Simulation summary

At the DFT-PBEsol level, the (110) orthorhombic Hf2ZrTaSi2 surface [Fmm2, orthorhombic] (film thickness 4.5 Å) shows a surface energy γ of 2.29 J m-2. According to DFT (LDA), the (10-10) hexagonal NiWP2 surface [P63/mmc, hexagonal] (film thickness 8.6 Å) (remark: doubtful: it includes the strain energy of another functional's geometry) has a surface energy γ of 2.25 J m-2. At the r2SCAN+D3(BJ)+SOC level, the (111) surface of Ti6CSb2 [Fm-3m] (14.3 Å film) (remark: doubtful: it includes the strain energy of another functional's geometry) shows a surface energy γ of 1.82 J m-2. According to PET-OMat-S (machine-learned potential), the (100) monoclinic Fe2Zr2CSi2 surface [C2/m, monoclinic] (film thickness 11.9 Å) has a surface energy γ of 2.70 J m-2. According to MACE-MPA-0 (machine-learned potential), the (11-20) surface of hexagonal VS (vanadium(II) sulfide) [P-6m2, hexagonal] (film thickness 7.8 Å) has a surface energy γ of 0.96 J m-2. At the SevenNet-0 (machine-learned potential) level, the (11-20) rhombohedral RuIr3 surface [R-3m, rhombohedral] (film thickness 12.1 Å) shows a surface energy γ of 2.90 J m-2. According to PBEsol+SOC, the (101) tetragonal U2N2Te surface [I4/mmm, tetragonal] (film thickness 3.7 Å) has a surface energy γ of 1.21 J m-2. At the DFT-HSE06 level, the (110) tetragonal Rh2NiAl3 surface [P4/mmm, tetragonal] (film thickness 4.2 Å) (remark: doubtful: it includes the strain energy of another functional's geometry) shows a surface energy γ of 2.02 J m-2.